Formula, Space group, Case, Functional, Remark, Substitution energy [eV]
ilmenite-type LiNbO₃, R3̄, "Ir replacing Li, 1 in 8", HSE06 hybrid DFT, doubtful: it includes the strain energy of another functional's geometry, 7.45
V, Im3̄m, "substitutional Na atom, 1 in 32", TM, doubtful: it includes the strain energy of another functional's geometry, 4.00
RbAlPH, P6₃mc, "Sn replacing P, 1 in 18", r2SCAN meta-GGA, -, 2.65
Hf₃Si₂, P4/mbm, "Sb replacing Si, 1 in 12", r2SCAN meta-GGA, -, 1.08
Y₄CS₃, I4/mmm, "P replacing S (site 1 of 2), 1 in 12", r2SCAN meta-GGA, -, 0.98
ordered Cd₀.₂Zn₀.₈O, I4̄m2, "Cu replacing Cd, 1 in 5", DFT (PBEsol), -, 1.55
Li₅HF₄, R3̄m, "Zn replacing Li (site 2 of 3), 1 in 20", r²SCAN+D3(BJ)-ATM, -, 4.01
TiAl₂, C2/m, "Pb replacing Ti, 1 in 18", HSE06 hybrid DFT, -, 3.91
Mg₃Cd₃S₄Te₂, P3m1, "As replacing Te (next to 3 Cd and 1 Mg), 1 in 8", r²SCAN+D3(BJ), -, 1.09
Ca₂Zn₃Ga₄Si, C222, "In replacing Ga (site 2 of 3), 1 in 12", PET-MAD-S 1.6 (machine-learned potential), -, 0.20
Ba₅Cr₅O₁₄, P3̄m1, "S replacing O (2-fold site), 1 in 14", DFT (PBEsol), not the ground state; doubtful: the cell isn't fully relaxed, 2.44
CaPdCuZn, R3m, "Sr substituting for Ca, 1 in 8", SOGGA, doubtful: it includes the strain energy of another functional's geometry, 0.11
Ta₃AlC₂ MAX phase, -, "Mo replacing Ta (3-fold site), 1 in 24", SOGGA11, doubtful: it includes the strain energy of another functional's geometry, 0.83
La₂CuGa₄Al₃, C222, "Sn replacing Ga (site 2 of 3), 1 in 12", r2SCAN meta-GGA, -, 0.89
In5AlP4As2, Pm, "Ge substituting for P (site 3 of 4), 1 in 16", PET-OMat-S+D3(BJ) (machine-learned potential), -, 1.26
AlB2-type MgB₂, P6/mmm, "Ge replacing Mg, 1 in 8", r²SCAN-L, -, 2.47
AgZnGa, I4mm, "In substituting for Zn, 1 in 9", DFT (PBEsol), doubtful, 0.47
Hf2PdNi3Al2, P-4m2, "Mn substituting for Ni (site 2 of 3), 1 in 12", PET-OMat-S (machine-learned potential), -, 0.80
SnGe₃Se₃Te, R3m, "Ga replacing Sn, 1 in 4", HSE06 hybrid DFT, doubtful: it includes the strain energy of another functional's geometry, 0.12
squaric acid (C₂HO₂), -, "N replacing O (site 4 of 4), 1 in 16", r²SCAN+D3(BJ), -, 3.76
Mg₃RuZn₈, P3m1, "Cd replacing Mg (next to 1 Mg, 3 Ru and 12 Zn), 1 in 9", DFT (PBEsol), -, 0.71
ordered GaTe₀.₅S₀.₅, Cm, "Hg replacing Ga (site 1 of 6), 1 in 18", rVV10, -, 1.42
AuAlS₂, Ibam, "Hg replacing Al, 1 in 8", r²SCAN+D3(BJ), -, 3.44
chalcopyrite CdSnP2, I-42d, "Mo substituting for Cd, 1 in 8", MACE-MPA-0 (machine-learned potential), -, 1.13